Simulation summary

PtHfTe4 [Pmn2_1]; r2SCAN+D4; formation energy -0.7 eV per atom